Computed values

## TiTcFeSb in F-43m
r2SCAN results
theoretical smallest same-k valence-to-conduction gap with SOC: 0.63 eV

## CoVTe2 in Cmce
r2SCAN+rVV10 results
largest sphere-integrated spin magnetic moment: 1.69 μB
ΔE (lowest non-altermagnetic order minus lowest altermagnetic order): -38 meV per magnetic atom

## InMoO4 in C2/c
r2SCAN+U results
pressure derivative of the band gap: -7.9 meV/GPa
theoretical volume deformation potential of the band gap a_V: 1.18 eV
theoretical volume deformation potential of the minimum direct band gap: -0.64 eV
logarithmic volume derivative of the magnetic moment: 0.23
bulk modulus B: 150 GPa

## Tl5Se2Cl in P4/ncc
r2SCAN+rVV10 results
formation energy from the elements: -0.63 eV/atom
experiment: Tl5Se2Cl (phase not stated): formation enthalpy -421.6 kJ/mol, or -0.5462 eV/atom (298 K, EMF)

## Y2RhAuAl4 in Amm2
r2SCAN results
Fermi-level DOS projected onto Y 4d orbitals (per eV per Y atom): 0.62
Fermi-level DOS projected onto Rh 4d orbitals (per eV per Rh atom): 0.29
Fermi-level DOS projected onto Au 5d orbitals (per eV per Au atom): 0.059
Fermi-level DOS projected onto Al 3p orbitals (per eV per Al atom): 0.28

## LaAgC in C2/m
r2SCAN results
lanthanum electric field gradient (V_zz): -7.46 ×10²¹ V/m²
electric field gradient asymmetry η at the lanthanum nucleus: 0.20
magnitude of C_Q(La): 37.2 MHz
La NQR frequency ν_NQR (highest line): 7.93 MHz
silver electric field gradient (V_zz): 9.47 ×10²¹ V/m²
electric field gradient asymmetry η at the silver nucleus: 0.56

## Ti3Mn4Al in P4/mmm
r2SCAN results
density of states at the Fermi energy: 0.85 per eV per atom

## MgV4O8 in Cm
r2SCAN+U results
mean atomic volume: 11.5 A^3/atom